formula, symmetry, system, functional, remark, result
Cl at the Cu(111)/Mo(110) coincidence interface, -, "1 solute per 1.11 nm², 10:8 surface unit cell match, twist angle 5.3°, Mo strain 0.3% and -1.7%", r²SCAN, "this method missed its lab check; an idealized interface, with no sites tried inside the Mo; the conductor would break within itself first", "ΔW_sep per solute atom (Rice-Wang), solute on the Cu fracture surface, negative for embrittlement -3.36 eV; change in work of separation per area for cleavage that leaves the solute on copper -0.49 J/m2"
monoclinic (P21/c) HfO2 with Y on 6.25% of the cation sites and compensating vacancies on 1.56% of the O sites, -, "clamped to the polar phase's (001) plane at +2% biaxial strain, in its own lowest orientation, one quasi-random Hf30Y2O63 cell", DFT-LDA, not checked against measurements, theoretical bandgap (counting any defect levels) 3.46 eV
β-gallium oxide, C2/m, "complex of calcium on the gallium site and lithium on the gallium site (CaGa–LiGa), ground-state configuration in each charge state", DD-r²SCAN, not checked against measurements, "V_rel (q = -1, E_F = VBM) 10.7 Å³; relaxation volume in charge state -1 with the Fermi level at the conduction band minimum 3.5 Å³; strain derivative of the defect formation energy, dE_f/dε, for biaxial tension in the (001) plane, q = -1, E_F at the VBM -300 meV/%; strain sensitivity of the charged-state formation energy at the VBM, q = -1, uniaxial tensile stress along [100], signed per unit tensile strain -85 meV/%"
tetragonal MgZnSe₂, P-4m2, "iridium on the magnesium site (IrMg), alloy with an ordered atomic arrangement", DD-RSH-CAM, -, "shortest Ir–Se bond length, q = +3 2.33 Å; off-center distance of the Ir dopant, charge state +3 0.01 Å; shortest Ir–Se bond length, q = +2 2.37 Å; off-center distance of the Ir dopant, charge state +2 0.02 Å; shortest Ir–Se bond length, q = +1 2.42 Å; off-center distance of the Ir dopant, charge state +1 0.02 Å"